DFT (PBEsol) run on In3GaN2As2 (space group Cm) finished: bulk modulus K = 88 GPa